Computed values

Formula & Symmetry & Case & Functional & Remark & Result \\
\hline
Ag₃Cu₇ & P4/mmm & (110) surface, 6.0 Å slab & DFT (PBEsol) & doubtful & mean density of states in a window of roughly ±0.2 eV centred on EF 0.436 states/eV per atom \\
L12 FePd₃ & Pm3̄m & (311) surface, 6.9 Å slab & TM & - & mean density of states in a window of roughly ±0.2 eV centred on EF 0.792 states/eV per atom; near-EF spin polarization -44.68 %; max. atomic spin moment ms 3.344 μB \\
HfTaAg & P4/nmm & (001) surface, 9.6 Å film & MS-PBEl & - & mean density of states in a window of roughly ±0.2 eV centred on EF 1.257 states/eV per atom \\
PtPd3 & P-6m2 & (11-20) surface, 5.5 Å film & DFT (PBEsol) & - & mean density of states in a window of roughly ±0.2 eV centred on EF 1.943 states/eV per atom \\
Mg₂La₂Sb₂N & I4/mmm & - & DFT (LDA) & - & mean density of states in a window of roughly ±0.2 eV centred on EF 0.312 states/eV per atom \\
ZrRuIn & - & (010) thin film, thickness ≈ 12 Å, indexed as {001} in the underlying tetragonal cell, Ga substituted for the outermost In & DFT (PBEsol) & - & mean density of states in a window of roughly ±0.2 eV centred on EF 0.820 states/eV per atom \\
CaPdCuZn & R3m & (11-20) surface, 8.5 Å film & vdW-DF-C09 & - & mean density of states in a window of roughly ±0.2 eV centred on EF 0.467 states/eV per atom \\
YbCdSn & P-62m & (10-10) surface, 6.5 Å film & DFT (PBEsol) & - & mean density of states in a window of roughly ±0.2 eV centred on EF 2.436 states/eV per atom \\